Computed values

DFT-r2SCAN run on beta-K2SO4-type barium orthosilicate, neutral V_Ba, site 4c at 0.34 0.25 0.92, Ba-rich finished: unrelaxed formation energy E_f = 10.36 eV, total magnetic moment change ΔM = 1.9 μ_B
DFT-r2SCAN run on γ′-TaCo3(110) slab, outermost layer half a layer of Co, subsurface TaCo finished: sphere-integrated magnetisation of the outermost cobalt atoms = 1.70 μ_B